According to r²SCAN, TlCu(SO4)2 [P-3] has an in-plane (ab) hole effective mass of 2.8 m_0 and an effective hole mass along the crystallographic c axis of 2.0 m_0. According to r2SCAN+rVV10 shifted to the HSE06 gap, tetragonal TlBr$_2$ [I4$_1$/a] has a calculated absorption threshold measured from the band-gap energy of 0.14 eV, a direct absorption edge (α = 10 μm⁻¹) of 2.68 eV, a direct absorption coefficient at 589 nm of 0.00 per μm and an ideal solar cell efficiency for a 0.5 μm thick absorber with direct absorption only of 11.2 %. At the r2SCAN+U shifted to the HSE06 gap level, orthorhombic La$_4$Co$_3$O$_9$ [Pnma] shows a direct absorption edge (α = 1 μm⁻¹) of 3.70 eV, a calculated absorption threshold measured from the band-gap energy of 0.42 eV, a direct absorption edge (α = 10 μm⁻¹) of 4.65 eV, a direct absorption coefficient at 589 nm of 0.00 per μm and an ideal solar cell efficiency for a 0.5 μm thick absorber with direct absorption only of 0.7 %. At the r2SCAN+U+rVV10 level, triclinic KCaCo$_2$Cl$_8$ [P$\bar{1}$] shows a magnetic moment on the cobalt atom of 2.68 μB.